Simulation summary

## aqueous-phase Si–Br bond cleavage by H2O in a Si(SiH<sub>3</sub>)<sub>3</sub>–Br cluster representing silicon after halogen etching, 2 further explicit waters, in pure water, associative path
ωB97M-V/SMD//B3LYP-D4 results
remark: this method missed its lab check; rough, as its top isn't a saddle
gas-phase ΔE<sub>el</sub> part of the activation Gibbs energy at 25 °C: -31.3 kJ/mol
implicit-solvent correction to the activation free energy at 25 °C: 8.1 kJ/mol
vibrational zero-point term in the activation Gibbs energy at T = 25 °C: 6.4 kJ/mol
thermal enthalpy term ΔH‡_therm of the Gibbs energy of activation at 25 °C: 0.6 kJ/mol
entropy correction (-TΔS) to the Gibbs activation energy at 25 °C: 41.6 kJ/mol

## organosilicate glass (SiCOH) with CH3/Si = 1 (Si<sub>22</sub>C<sub>22</sub>O<sub>33</sub>H<sub>66</sub> model), reaction Si-CH3 + H2S → Si-SH + CH4 of one molecule with one Si-CH3 bond, at one 1.85 Å bond picked for a low transition state, with the attacked Si bonded to 2 O and 2 C, and the leaving C to 3 H and 1 Si at angles of 111°, 111° and 113° to the bond, at the transition state
r²SCAN+rVV10 results
remark: the glass is a bond-switching model
QTAIM charge of the attacked Si center: 2.97 e
q<sub>Bader</sub>(leaving C): -0.51 e
net Bader charge on the reacting molecule's S: -0.46 e
Bader charge of the transferred hydrogen: 0.15 e

## bare β-Si<sub>3</sub>N<sub>4</sub> (10-10) surface, W atom (in F4W; bonded to 4 F, and to 2 N of the surface) of reacted WF6 (split into F4W (on N) and 2 × F (on Si)), coverage 0.76 per nm²
r²SCAN ΔSCF on r²SCAN+rVV10 geometries results
remark: not checked against measurements; other products may be lower; less sure for a transition metal in a compound
W 4f7/2 binding-energy shift excluding final-state relaxation, relative to W coordinated to 6 F in gaseous WF<sub>6</sub>: -1.20 eV

## CoSi<sub>2</sub> [Fm-3m], vacancy-assisted Ca migration, on Si's site, paired with a vacancy of Si, rich limits set by the pure elements or spontaneous vacancies, ignoring other compounds
optB86b-vdW on r²SCAN geometries results
remark: the same calculation in r2SCAN missed its lab check; an upper bound; diffusion in real samples may be far faster
E<sub>a</sub> for diffusion, equilibrium c<sub>v</sub>, Co-rich: 1.85 eV
E<sub>a</sub> for diffusion, equilibrium c<sub>v</sub>, Si-rich: 2.52 eV

## α-cristobalite SiO2(101) with 4.9 single silanols per nm², etch step (*O)3SiF + HF(g) + NH3(g) → (*O)2SiF2 + *OH + NH3(g) (HF breaking the Si-O back bond, with NH3 as the proton's relay), 1.63 nm² cell
ωB97M-V//r²SCAN+rVV10 with a CCSD(T) cluster correction results
remark: r2SCAN+rVV10 missed its lab check on barriers
intrinsic barrier from the adsorbed state: 1.10 eV
E<sub>TS</sub> relative to the separated reactants: -0.26 eV
reverse barrier height referenced to an intermediate: 0.42 eV

## rhombohedral BaO<sub>3</sub>Ti [R3m], Cd<sub>Ba</sub>
DD-RSH-CAM results
remark: the carriers may be the host's own; a charge may not be stable
(+4/+2) level relative to the valence band maximum: 1.37 eV
(+4/+2) level's depth below the conduction band minimum: 3.83 eV
(+2/0) level relative to the valence band maximum: 1.61 eV
(+2/0) level's depth below the conduction band minimum: 3.58 eV

## β-Ga<sub>2</sub>O<sub>3</sub> [C2/m], (Cl<sub>O</sub> + Be<sub>Ga</sub>) complex, charge +1, spin 1/2, on the Ga site with 4 O at a mean 1.84 Å and the O site with 3 Ga at a mean 1.91 Å, about C1 symmetry, nucleus: Ga with 4 O at 1.81 to 1.89 Å, 3.16 Å from the atom with the most spin
DD-PBE0 on HSE06 geometries results
⁶⁹Ga quadrupole coupling constant: 25.0 MHz
integrated spin magnetization in the atom's Voronoi volume: -0.003 electrons

## one bromine atom introduced into the amorphous Ta<sub>36</sub>Si<sub>14</sub>N<sub>50</sub> structure, mean over cells
r²SCAN results
remark: not checked against measurements; a most stable site has a host atom moved to another place, and a lower one may have been missed; one hop may have a higher saddle; an unconverged hop may be higher; leaves out a cell with no converged saddle; a learned potential made the glass
ZPE contribution to the diffusion activation energy: 0.00 eV

## Al4Sb3As [P-43m], P on Al's site, an ordered alloy, in the growth that favours it most, with chemical potentials relative to the elements of -0.98 eV for P and -0.48 eV for Al
r²SCAN+rVV10 with HSE06 band edges results
remark: not checked against measurements
E<sub>form</sub> at the VBM (q = +2): 1.72 eV
E<sub>form</sub> at the VBM (q = +1): 2.00 eV
E<sub>form</sub> at the VBM (q = 0): 2.69 eV
E<sub>form</sub> at the VBM (q = -2): 6.21 eV
energy of defect formation with the Fermi level at the gap centre: 2.69 eV

## Cd-substituted GaAlAs<sub>2</sub> (P-4m2, 6.25% of Ga atoms replaced, dopant density 6.8×10²⁰ cm⁻³), ordered alloy, periodic array of neutral dopants, at the undoped r2SCAN lattice, no spin-orbit coupling
LAK on r²SCAN geometries results
remark: the same calculation in HSE06 missed its lab check
calculated E<sub>g</sub>(doped) − E<sub>g</sub>(undoped), taken between host-like band edges: -0.063 eV

## gas-phase dissociative electron attachment e⁻ + RhCp(NH3) → Rh(NH3)⁻ (as loosely held pieces) + Cp
ωB97M-V//ωB97X-D3(BJ) results
remark: not checked against measurements
thermochemical onset at 0 K: 3.06 eV

## bare WC(0001), ending in W, ordered monolayer of the thiol C10H5F17S (R-SH → RS* + ½ H2, R = 1H,1H,2H,2H-perfluorodecyl), 2.28 molecules per nm², 1 per cell
rev-vdW-DF2 results
remark: this kind of calculation missed its lab check; such changes were mostly too negative
Φ<sub>coated</sub> − Φ<sub>uncoated</sub>: -0.86 eV

## amorphous In-Ga oxide (In:Ga = 3:1), O atom (bonded to 2 In and 1 Ga; 3.97 Å from the defect) at interstitial H (charge -1; as H on metal; nearest metals Ga at 1.6 Å, Ga at 2.9 Å, In at 2.9 Å, In at 3.0 Å and Ga at 3.2 Å)
r²SCAN results
remark: not checked against measurements; a learned potential made the glass; usually not the lowest form at this charge; without the cell's charged background, about 0.2 eV higher per unit of positive charge; with the core hole its sign may differ
O 1s BE shift (initial state only) vs. mean O BE of the defect-free film: 0.03 eV
initial-state O 1s core-level binding energy shift relative to the same atom in the defect-free structure: 0.03 eV

## atomic O on the Al-terminated NiAl(100) surface, 1.5 O atoms/nm², most stable site
rev-vdW-DF2 results
h_O above the clean-surface top atomic plane: 1.29 Å
minimum O–Al interatomic distance: 1.76 Å
Bader net atomic charge Q(O): -1.60 e

## reaction CO* → C* + O* on Si/Ti-terminated C54-TiSi2(131) (axes a < b < c)
RPBE//rev-vdW-DF2 results
remark: not checked against measurements; the surface itself rearranges
reaction energy with each species adsorbed separately: -0.83 eV

## perovskite cell of 8 CaTiO<sub>3</sub> units with co-substitution of 1 Ca by Na and 1 O by F, lowest arrangement found, stress-free, space group Pm
PBEsol results
remark: not checked against measurements
wavenumber of the lowest-lying optic mode at the Brillouin-zone centre (40-atom cell, no LO–TO splitting): 49 cm-1
highest Γ-point optical phonon frequency (40-atom cell, without LO-TO splitting): 808 cm-1

## the third transition state in the aqueous cleavage of the Mo-O bond of MoO2(OH)-OMoO2OH (a cluster model of MoO3) by H2O2 (keeping its O-O bond), 3 further explicit waters, etchant at 1 mol/L, a path on which the metal first binds the new group; at this point: H transfer
ωB97M-V/SMD//B3LYP-D4 results
WBI(Mo–O_leaving): 0.72
IAO net charge q(Mo) of the central atom: 1.90 e
IAO charge on the leaving O: -0.86 e

## AlN [P6<sub>3</sub>mc], Na substituting for Al at an a-type threading edge dislocation (TED), Burgers vector 1/3⟨11-20⟩, line along [0001], glide plane (1-100), core structure: 4 ring, one defect per 10.0 Å of line
HSE06 on r²SCAN geometries results
remark: the same calculation in r2SCAN missed its lab check in Si; the clean core has a lower form, which was corrected for
dislocation binding energy of the defect with charge -2, positive if attractive: 2.96 eV
dislocation binding energy of the defect with charge 0, positive if attractive: 3.63 eV
dislocation binding energy of the defect with charge -1, positive if attractive: 3.24 eV

## (0001)-oriented wurtzite AlN between shorted (111)-oriented platinum electrodes, 8 cation planes thick, fcc Pt strained to fit the film, abrupt single-domain model, with 1 N removed and 1 O added for each outermost cation at its top interface, polarized toward the top interface, planes counted from the interface that the polarization points away from
r²SCAN+rVV10 results
remark: not checked against measurements; an electrode reconstructed
mean net Bader charge on the cations of cation layer 7: 2.41 e
mean net Bader charge on the cations of cation layer 8: 2.29 e

## polar Pca2_1 Hf<sub>0.5</sub>Zr<sub>0.5</sub>O<sub>2</sub>(001) slab between the (110) faces of two tungsten electrodes shorted together, 8 cation planes thick, ordered alloy, bcc W strained to fit the film, abrupt single-domain model, polarization counted from cubic fluorite, with Mo in place of the metal of the electrode's first plane at its top interface, polarized toward the top interface, at the interface that the polarization points away from
r²SCAN+rVV10 results
remark: not checked against measurements
areal density of Hf(film)–W(electrode) contacts: 15.1 per nm²
closest Hf(film)···W(electrode) contact: 2.94 Å
avg. contact length, film Hf to electrode W: 3.51 Å

## F⁻ attack, with NH<sub>4</sub>⁺, on the Si-Si bond of SiHF-Si in water, at an edge site of a ten-atom Si cluster capped with H that models a Si(100) surface, 3 further explicit waters, etchant at 1 mol/L, its parts already together, associative path
ωB97M-V/C-PCM//B3LYP-D4 results
remark: this method missed its lab check; B3LYP-D4 and ωB97M-V disagree, so the saddle may be misplaced
ΔG‡(25 °C, largest rise from reactants or any earlier minimum): 54.8 kJ/mol
log10 of the Eyring rate constant per bond (s⁻¹) at 25 °C and 1 M preassociated etchant: 3.2

## HNMe2 adsorbed on fluorinated bixbyite Y2O3(111), with 9.3 F per nm², coverage 0.52 per nm², intact
r²SCAN+rVV10 results
remark: one of several forms of this termination
closest bonding distance of adsorbate N to surface Y: 2.54 Å
largest-magnitude change in C-N bond length on adsorption (signed): 0.019 Å

## the aqueous oxidation of the Si-H bond of SiH3-H by H2SO5, 3 further explicit waters, etchant at 1 mol/L, its parts already together, one-step oxidation
DLPNO-CCSD(T)/CBS//B3LYP-D4 plus ωB97M-V/SMD solvation results
remark: this method missed its lab check; B3LYP-D4 and ωB97M-V disagree, so the saddle may be misplaced
ΔG‡(25 °C, largest rise from reactants or any earlier minimum): 126.2 kJ/mol
log10 of the Eyring rate constant per bond (s⁻¹) at 25 °C and 1 M preassociated etchant: -9.3

## acid-assisted hydrolytic rupture of the Si–F bond in Si(SiH<sub>3</sub>)<sub>3</sub>–F (a cluster mimicking halogen-etched silicon) by the H<sub>3</sub>O⁺ ion in aqueous media, 6 further explicit waters, etchant at 1 mol/L, direct path with no adduct
PBE0-D3(BJ)/SMD//B3LYP-D4 results
remark: this method missed its lab check; probably too high, as the hydronium must stay beside the bond
ΔG of the reactant complex vs. separated reactants (25 °C): 37.9 kJ/mol
G(TS) − G(separated reactants) for Si–O bond making, Si–F bond breaking and 2 H transfers at 25 °C: 62.2 kJ/mol
G(product complex) − G(separated reactants) at 25 °C: 36.6 kJ/mol

## monolayer GaSe-type AlTe on a polar α-In<sub>2</sub>Se<sub>3</sub>-type In<sub>2</sub>S<sub>3</sub> monolayer, 1×1 on 1×1 cells, the polar layer strained to fit, the polar layer's dipole away from GaSe-type AlTe, which lies on its sixfold side
rev-vdW-DF2 with spin-orbit coupling results
remark: not checked against measurements; rough, as the gap is nearly or fully closed
valence band edge of GaSe-type AlTe relative to the vacuum below the polar layer: -4.864 eV
conduction band edge of GaSe-type AlTe relative to the vacuum below the polar layer: -3.154 eV

## the gas-phase protolysis SnCl2 + (CH3)2NNH2 → Sn(CH3N(CH3)NH)Cl + HCl
collision-limit rate theory on CCSD(T)//ωB97X-D3(BJ) results
remark: the same calculation in ωB97M-V missed its lab check on rates; no saddle was found, and the real rate may be far lower
decadic logarithm of an upper limit on the reaction rate constant in cm³ per molecule per second at 100 °C in the high-pressure limit: -19.5
decadic logarithm of an upper limit on the reaction rate constant in cm³ per molecule per second at 200 °C in the high-pressure limit: -17.7
decadic logarithm of an upper limit on the reaction rate constant in cm³ per molecule per second at 300 °C in the high-pressure limit: -16.5
decadic logarithm of an upper limit on the reaction rate constant in cm³ per molecule per second at 400 °C in the high-pressure limit: -15.7

## magnesium on the gallium site near the interface of a-HfO<sub>2</sub> on a-InGa<sub>3</sub>Zn<sub>2</sub>O<sub>8</sub>, 0.5 Å into the amorphous InGa3Zn2O8 from interface 2, at a site bonded to 4 O
HISS results
remark: one site in one model; shallow levels aren't counted
stable charge state at the a-InGa<sub>3</sub>Zn<sub>2</sub>O<sub>8</sub> VBM: 1 e
stable charge state at the CBM of amorphous InGa<sub>3</sub>Zn<sub>2</sub>O<sub>8</sub>: -1 e

## α-In<sub>2</sub>Se<sub>3</sub>-type monolayer of GaInTe<sub>3</sub> (Te-Ga-Te-In-Te from the bottom), the polar form is the one with its fourfold metal below, in the reversed form with its fourfold metal above, on the polar form's lattice
PBEsol results
remark: not checked against measurements
calculated band-gap energy: 0.27 eV

## Ge, (N<sub>Ge</sub> + C<sub>Ge</sub>) complex, net spin 1 μB at charge 0 and 0 μB at charge -1
HISS results
remark: such barriers missed their lab check, and real ones can be far lower
classical barrier to electron trapping by the defect in charge state 0, from configuration-coordinate curves: 0.16 eV
ΔE<sub>b</sub> for e⁻ capture (Marcus), initial charge state 0: 0.14 eV
non-radiative hole-capture barrier by Marcus theory, starting from charge state -1: 0.27 eV

## the reaction Ni(CH2CHCH2)(Cp)* → Ni(CH2CHCH)(Cp)* + H* on Ni/Si-terminated NiSi(010) (axes b < a < c)
harmonic transition-state theory on r²SCAN+rVV10//rev-vdW-DF2 results
remark: the same calculation in rev-vdW-DF2 missed its lab check on barriers; an adsorbate's ring lies on the surface, and has nearly left its metal
log10 of the site-normalized backward rate constant in s⁻¹ at unit coverages, 300 °C: -1.1

## F⁻ attack on a Si(OSiH<sub>3</sub>)F<sub>2</sub>-OSiH<sub>3</sub> cluster representing SiO<sub>2</sub> with Si–O bond rupture in aqueous medium, 2 further explicit waters, etchant at 1 mol/L, associative path
r²SCAN-D4/SMD//B3LYP-D4 results
remark: this method missed its lab check; the change with temperature is unreliable
log10 of the per-bond transition state theory rate in s⁻¹ at 80 °C in 1 M etchant: 4.7

## CH<sub>3</sub>CH(CH<sub>3</sub>)OH adsorbed on Ru(0001) precovered with 1.3 dmbd per nm², 1.59 nm² cell, dmbd: 2,3-dimethylbutadiene
rev-vdW-DF2 results
shortest interfacial O–Ru bond, adsorbate O to surface Ru: 2.29 Å
maximum C-C bond length within the adsorbate: 1.52 Å
internal C-O bond length of the adsorbate: 1.47 Å